Simulation summary

According to r2SCAN ΔSCF on r2SCAN+rVV10 geometries, a C atom (in C2H6GaO; bonded to 2 H, C and Ga) of the adsorbed product of the step O-GaEt2* + H2O → O-GaEt(OH)* + C2H6 (earlier: GaEt3 binds at O-H and loses Et as C2H6) on hydroxylated monoclinic HfO2 (-111) facet with 2.3 terminal OH and 2.3 μ-OH groups per nm² (coverage = 0.76/nm2) (remark: not checked against measurements; the product may have lower forms) has a C 1s core-level shift vs. C bonded to 2 H, C and Ga in gas-phase GaEt3 of 0.12 eV, an initial-state C 1s shift relative to C bonded to 2 H, C and Ga in triethylgallium vapour of 0.92 eV and a final-state (screening) part of the C 1s shift (relative to C bonded to 2 H, C and Ga in gaseous GaEt3) of -0.80 eV.
At the PBEsol ΔSCF on r2SCAN+rVV10 geometries level, a C atom (bonded to 3 H and O; one of 3 alike) of intact adsorbed Si(nPr)(OMe)3 on surface of dried amorphous SiO2, with exposed Si atoms under strain and 1.4 free OH per square nanometre (coverage = 0.69/nm2) (remark: not checked against measurements; one small patch, and a learned potential made the glass; the surface is metastable, as it has a lower form) shows a core-level C 1s binding-energy shift (relative to C bonded to 3 H and O in gaseous Si(nPr)(OMe)3, a mean over 3 such atoms) of 0.64 eV.
According to HSE06 ΔSCF on r2SCAN+rVV10 geometries, a C atom (in C5H7O2, which has no bond to the surface; bonded to H and 2 C) of reacted acetylacetone (enol) (split into C5H7O2 (with no bond to the surface) and H (on N)) on β-Si3N4(10-10) with 4.5 NH2 and 4.5 NH per nm² (coverage 0.76 per nm²) (remark: not checked against measurements; other products may be lower) has a C 1s CLS vs. gaseous acetylacetone (C site bonded to H and 2 C) of -2.10 eV.
At the r2SCAN ΔSCF on r2SCAN+rVV10 geometries level, a C atom (bonded to H and 2 C; one of 3 alike) of intact adsorbed HfCp(NMe2)3 on hydroxylated monoclinic ZrO2(-111), with 4.5 bridging OH per nm² (coverage 0.75 per nm²) (remark: not checked against measurements; partly dissociated, with a bond stretched by over 18%; at best metastable, as a reacted form is lower; a bond of the surface opens) shows a C 1s binding energy shift relative to C bonded to H, 2 C and Hf in gas-phase HfCp(NMe2)3 of -1.68 eV, an initial-state part of the C 1s shift (relative to C bonded to H, 2 C and Hf in gaseous HfCp(NMe2)3) of -0.62 eV and a final-state effect on the C 1s binding-energy shift with respect to C bonded to H, 2 C and Hf in gaseous cyclopentadienyltris(dimethylamido)hafnium of -1.06 eV.